* monoclinic HfO2 (P21/c), Nb on Hf's site next to Si on Hf's site, charge 0, spin 1/2, about C1 symmetry, nucleus: O with 3 Hf at 2.11 to 2.24 Å and 1 Nb at 2.21 Å, 2.21 Å from the atom with the most spin: r2SCAN on HSE06 geometries (remark: in a test radical the isotropic part was over 25% off the all-electron value) isotropic ¹⁷O hyperfine coupling a -2.89 MHz, axial ¹⁷O hyperfine coupling b (A∥ = a + 2b) -3.89 MHz